Crystal & Symmetry & Case & Method & Result \\
\hline
Sc$_3$AsS$_2$ & Immm & - & DFT (r2SCAN) & computed band-gap energy 0.00 eV \\
Ga$_3$Zn$_3$Sc$_2$ & Pmmm & - & anisotropic Eliashberg theory in r2SCAN & Tc within anisotropic Migdal-Eliashberg theory at the r2SCAN level 0.1 K \\
WV$_2$O$_8$ & Cm & - & hybrid DFT (HSE06) & computed band-gap energy 2.68 eV \\
Ir$_3$Co & I4/mmm & - & DFT (r2SCAN) & atomic volume 13.6 A^3/atom \\
Sc3Ni2Zn9 & Immm & - & DFT (r2SCAN) & width of the hyperbolic energy window 0.00 eV; CIELAB chroma 5; L* 79; redness (a*) 4; CIE 1976 colour parameter b* 3; lowest principal plasma energy 3.90 eV \\
Cr$_2$ThSi$_2$C & P4/mmm & (113) facet & DFT-PBEsol & electron work function 4.14 eV \\
spinel cadmium aluminate & - & - & a model fitted to full electron-phonon transport (PBEsol, on bands fitted to HSE06's) & peak directionally averaged thermoelectric power factor for electrons, predicted by a model fit to full matrix elements 6.3 μW/(cm K²) \\
CsSb$_2$S$_4$ & P$\bar{1}$ & (10$\bar{1}$) facet & DFT (r2SCAN) & surface energy 0.12 J/m² \\